When a surface Ni atom (bonded to H and 4 Si, and to Si of the adsorbate; 0.3 Å above the adsorbate-free surface's top heavy atom) beside intact adsorbed SiH(NMe2)3 on bare NiSi(010), in the setting Pnma, whose b is the shortest axis (coverage 0.89 per nm²) is calculated with RPBE ΔSCF on r2SCAN+rVV10 geometries (remark: its lab check passed, but had no case like this; the thin slab distorts; the surface is metastable, as it has a lower form; at best metastable, as a reacted form is lower), the XPS chemical shift of Ni 2p3/2 from the substrate component is 0.06 eV.